Calculated properties

Formula	Symmetry	Theory	max. atomic moment [μ_B]	Magnetisation μ0M [T]	Magnetic energy difference ΔE = E_other − EFM (lowest-energy other order) [meV per magnetic atom]
monoclinic LiGaVO4	C2/c	r2SCAN+U	0.80	0.00	-7
BaMgMnBi2	P-3m1	DFT (r2SCAN)	4.39	0.00	-157